{"compound": "Ru(dmbd)(CO)2(g) + CH4(g) → RuH(dmbd)(CH3)(CO)2(g) (oxidative addition)", "system": "dmbd: 2,3-dimethylbutadiene", "method": "r²SCAN-D4//ωB97X-D3(BJ)", "remark": "the same calculation in ωB97M-V missed its lab check on transition metals' reaction enthalpies; a species has a lower, rearranged form; the path may end in a higher isomer of the product", "enthalpy of reaction at 298 K [kJ mol⁻¹]": 30.9}
{"compound": "gas-phase reaction MoOF4 + CH3OH → MoO(CH3O)F3 + HF", "method": "PW6B95-D3(BJ)//ωB97X-D3(BJ)", "remark": "the same calculation in ωB97M-V missed its lab check on transition metals' reaction enthalpies", "enthalpy of reaction at 298 K [kJ mol⁻¹]": -10.5}
{"compound": "gas-phase reaction WO2 → WO + O", "method": "PBE0-D3(BJ)", "remark": "not checked against measurements; spin-orbit coupling is treated only roughly; a ground state's spin is unsure", "reaction enthalpy at 298 K [kJ mol⁻¹]": 651.3, "ΔS_rxn (298 K, 1 bar) [J/(mol K)]": 123}
{"compound": "the gas-phase reaction P(NHtBu)3 → P(NH2)(NHtBu)2 + Me2C=CH2", "method": "ωB97M-V//PBE0-D3(BJ)", "remark": "not checked against measurements", "reaction enthalpy at 298 K [kJ mol⁻¹]": 66.7, "Gibbs energy change on reaction at 298 K and 1 bar [kJ mol⁻¹]": 5, "Gibbs energy change on reaction at 500 K and 1 bar [kJ mol⁻¹]": -39, "Gibbs energy change on reaction at 700 K and 1 bar [kJ mol⁻¹]": -83}
{"compound": "gas-phase reaction of Ir(acac)(CO)2 with SiH2I2 to give IrI(CO)2 and SiH2IOC(CH3)(CHC(CH3)(O)) by ligand exchange", "system": "acac: acetylacetonate", "method": "ωB97M-V//ωB97X-D3(BJ)", "remark": "not checked against measurements", "enthalpy of reaction at 298 K [kJ mol⁻¹]": 64.3, "Gibbs free energy change for the reaction at 100 °C and 1 bar [kJ mol⁻¹]": 52.6, "Gibbs free energy change for the reaction at 200 °C and 1 bar [kJ mol⁻¹]": 49.6, "Gibbs free energy change for the reaction at 300 °C and 1 bar [kJ mol⁻¹]": 46.6, "Gibbs free energy change for the reaction at 400 °C and 1 bar [kJ mol⁻¹]": 43.7}
{"compound": "gas-phase insertion SiH(N(CH3)2)3 + SiH2 → CH3N(CH3)Si(N(CH3)2)(SiH3)N(CH3)CH3", "method": "r²SCAN-D4//ωB97X-D3(BJ)", "enthalpy of reaction at 298 K [kJ mol⁻¹]": -243.6}
{"compound": "gas-phase reaction In(NEt2)3 + H2O → In(NEt2)2(OH) + HNEt2", "method": "ωB97M-V//PBE0-D3(BJ)", "remark": "not checked against measurements", "reaction enthalpy at 298 K [kJ mol⁻¹]": -24.1, "Gibbs energy change on reaction at 298 K and 1 bar [kJ mol⁻¹]": -37, "Gibbs energy change on reaction at 500 K and 1 bar [kJ mol⁻¹]": -48, "Gibbs energy change on reaction at 700 K and 1 bar [kJ mol⁻¹]": -59}
{"compound": "vapor-phase conversion of MoOF4 and Al(CH3)2Cl into MoOClF3 and Al(CH3)2F by exchange of ligands", "method": "ωB97M-V//ωB97X-D3(BJ)", "remark": "not checked against measurements", "enthalpy of reaction at 298 K [kJ mol⁻¹]": -1.1, "Gibbs free energy change for the reaction at 100 °C and 1 bar [kJ mol⁻¹]": -6.2, "Gibbs free energy change for the reaction at 200 °C and 1 bar [kJ mol⁻¹]": -7.6, "Gibbs free energy change for the reaction at 300 °C and 1 bar [kJ mol⁻¹]": -8.9, "Gibbs free energy change for the reaction at 400 °C and 1 bar [kJ mol⁻¹]": -10.3}